PBEsol+D3(BJ) run on Ag3NbSe2Te2 (space group Fmm2), on the lattice of K3NbSe2Te2 finished: me* = 0.75 m₀
SOGGA11 run on Hg5Se4Te4Zn3 (space group P3m1, no. 156), Cm order with 50% unlike pairs finished: me* = 0.05 m₀
r2SCAN run on C2O4Pt (space group P21/c, no. 14) (remark: doubtful) finished: me* = 1.96 m₀
r2SCAN run on Mg4O16Te3W (space group C2, no. 5), -2% biaxial strain in the (001) plane finished: me* = 0.61 m₀
r2SCAN+D3(BJ)-ATM run on CH7P7O4 (space group Pc, no. 7) finished: me* = 2.55 m₀
MS-B86bl run on CaNb2O6 (space group C2/m) finished: me* = 1.23 m₀
mBJ run on BaIn4O7 (space group Pmmn, no. 59) finished: me* = 0.39 m₀
HSE06 run on CaIn2Te4 (space group I422, no. 97) finished: me* = 0.23 m₀